First-principles data

G0W0@ωB97X-D3(BJ)//ωB97X-D3(BJ) predicts that gaseous BF3(thf) (name: trifluoro(tetrahydrofuran)boron) has a binding energy of occupied level 1 counted down from the HOMO, degenerate levels counted once of 12.1 eV, a binding energy of occupied level 2 counted down from the HOMO, degenerate levels counted once of 13.4 eV, a binding energy of occupied level 3 counted down from the HOMO, degenerate levels counted once of 13.7 eV, a binding energy of occupied level 4 counted down from the HOMO, degenerate levels counted once of 13.7 eV, a binding energy of occupied level 5 counted down from the HOMO, degenerate levels counted once of 14.3 eV and a binding energy of occupied level 6 counted down from the HOMO, degenerate levels counted once of 14.3 eV.

G0W0@ωB97X-D3(BJ)//ωB97X-D3(BJ) predicts that gaseous Te(NMe2)2 (name: bis(dimethylamido)tellurium) has a binding energy of occupied level 1 counted down from the HOMO, degenerate levels counted once of 7.9 eV.